DFT results

SmCuSi(10-10) surface (P63/mmc), a half-occupied layer of Sm termination above CuSi by r2SCAN -> work function 2.07 eV
Sc5ZrZn4(110) surface (P4/mmm), Sc5ZrZn4 termination above Sc5ZrZn4 by r2SCAN -> work function 3.74 eV
EuPdCd(001) surface (Pnma), Cd termination above Pd by r2SCAN -> work function 3.61 eV
BeGeN2 (I-42d), Ge on N's site by r2SCAN with HSE06 band edges -> zero-phonon energy for hole capture at a centre of charge -1 2.99 eV, reorganisation energy λ for hole capture by a centre of charge -1 0.59 eV, average phonon energy for hole capture in charge state -1 92 meV, lower bound on the Huang–Rhys factor S for hole capture in charge state -1 6.3, classical hole capture barrier from the configuration coordinate diagram (initial charge -1) 2.46 eV, free-to-bound emission peak (radiative hole capture, initial q = -1) 2.40 eV
molybdenite (MoS2) (P63/mmc), S-on-Mo antisite defect by HSE06 -> ε(0/1−) − E_v 0.80 eV, E_c − ε(0/1−) 0.66 eV
CaCu0.5Rh1.5Si2 (I4/mmm), randomly mixed alloy by r2SCAN -> ΔH_f -0.86 eV per atom
RhSbSe (P213), S atom occupying a Se lattice site, in the growth that favours it most by r2SCAN with HSE06 band edges -> formation energy with the Fermi level at midgap 0.12 eV
Ca3AlP3 (Pnma), Ca-site vacancy, site 4c at 0.35 0.25 0.0 by r2SCAN with HSE06 band edges -> ε(1−/2−) − E_v 0.50 eV, E_c − ε(1−/2−) 1.06 eV
SrPTe3 (P21/c), S atom occupying a P lattice site by HSE06 -> ε(1+/1−) − E_v 1.23 eV, E_c − ε(1+/1−) 0.62 eV, ε(1−/2−) − E_v 1.70 eV, E_c − ε(1−/2−) 0.15 eV, ε(2−/3−) − E_v 1.71 eV, E_c − ε(2−/3−) 0.14 eV
Ca2Sb2O7 (Imma), Ca-site vacancy, site 4c at 0.25 0.25 0.25 by r2SCAN with HSE06 band edges -> ε(1−/2−) − E_v 1.71 eV, E_c − ε(1−/2−) 2.07 eV
Ba3Mg7In4 (C2/m), (010) surface, ending in Ba3Mg7In4 over Ba3Mg7In4 by r2SCAN -> work function 3.34 eV
Sr3InRhO6 (R-3c), F atom occupying an O lattice site by r2SCAN with HSE06 band edges (remark: further charges may be stable) -> number of singly occupied orbitals in the +1 charge state 0.00, number of singly occupied orbitals in the 0 charge state 1, number of singly occupied orbitals in the -1 charge state 0.00
Sc5Rh (C2/m), (20-1) surface, ending in half a plane of Sc over Sc and Sc by r2SCAN -> work function 3.13 eV
stannite Cu2ZnGeSe4 (I-42m), interstitial H, in the growth that favours it most by r2SCAN with HSE06 band edges -> formation energy with the Fermi level at midgap 1.67 eV
ZrCuSi2 (P4/nmm), neutral Cu-site vacancy, Cu-rich by r2SCAN -> defect formation enthalpy ΔH_f 1.45 eV
UH8C14O6(11-1) surface (C2/m), H (out of H2C2) termination above O, H, C, HC2 (out of H2C2) and C, from the bulk band edges by r2SCAN+rVV10 -> electron affinity χ 5.14 eV
ZnO, migration of the In interstitial, q=+3 by HSE06 (remark: r2SCAN's barrier changed by +0.34 eV from the smaller supercell to the larger, so it may not be converged in the cell's size; this method missed its lab check) -> ΔE_m for migration in the (0 0 1) plane 1.46 eV
MnFe(PO4)2(100) surface (Pmn21), 2 O termination above MnFeP2O4, from the bulk band edges by HSE06 -> ionization energy 9.16 eV
Nb4RhPt3(112) surface (C2/m), Nb4RhPt3 termination above Nb4RhPt3 by r2SCAN -> shift of the outer Nb atoms toward the vacuum, relative to the slab midplane -0.06 Å, shift of the outer Pt atoms toward the vacuum, relative to the slab midplane -0.03 Å, shift of the outer Rh atoms toward the vacuum, relative to the slab midplane -0.09 Å
La2MgRu (Cmcm) by r2SCAN+rVV10 -> center-to-center distance between adjacent layers in the bulk 7.92 Å, shortest interlayer contact 3.63 Å
Mg2Si5N8(001) surface (Cc), Si termination above Mg and, on the other side, Si termination above N by r2SCAN -> mean specific surface energy 2.50 J/m², mean tensile surface stress averaged over in-plane directions 1.4 N/m
Sc2NiPtC (P4/mmm), neutral C-site vacancy, C-rich by r2SCAN -> defect formation enthalpy ΔH_f 0.23 eV
half-Heusler ThRhSb(111) surface, Th termination above Rh, from the bulk band edges by r2SCAN+rVV10 -> electron affinity χ 2.08 eV
Ru7B3(0001) surface (P63mc), 3 B termination above 3 Ru by r2SCAN -> work function 5.11 eV
CaTiTeO6 (P312), N on O's site, in the growth that favours it most by r2SCAN with HSE06 band edges -> formation energy with the Fermi level at midgap 4.56 eV
Rh2Al9 (P21/c), (001) surface, ending in half a plane of Rh over Al by r2SCAN -> work function 3.92 eV
Ca2Pt2Ga (C2/c), (001) surface, ending in half a plane of Ga over Ca by r2SCAN -> shift of the outer Ga atoms toward the vacuum, relative to the slab midplane -0.18 Å
Ca2SiS4 (Pnma), P atom occupying a Si lattice site, in the growth that favours it most by r2SCAN with HSE06 band edges -> formation energy with the Fermi level at midgap 0.91 eV
YIr6Ge3Si (P-6m2), (20-21) surface, ending in IrSi over 3 Ir by r2SCAN -> work function 4.89 eV
wurtzite ZnSe (P63mc), Tb atom occupying a Zn lattice site by HSE06 (remark: 4f levels left out) -> ε(1+/0) − E_v 2.43 eV, E_c − ε(1+/0) 0.02 eV
HfZrO4 (Pc), Y atom occupying a Zr lattice site paired with an Al atom occupying a Zr lattice site, an ordered alloy by r2SCAN (remark: the host may rearrange around Al_Zr–Y_Zr(+1); the host may rearrange around Al_Zr(+1)) -> complex binding energy (positive means attraction) for Al_Zr¹⁺ + Y_Zr⁰ → (Al_Zr-Y_Zr)¹⁺ 0.80 eV
MnTi2Se6 (C2/m) by r2SCAN+rVV10 -> work function of the layer 5.38 eV, monolayer total magnetic moment 3.04 μB per formula unit, layer thickness between outermost atomic planes 3.08 Å, center-to-center distance between adjacent layers in the bulk 6.08 Å, shortest interlayer contact 3.65 Å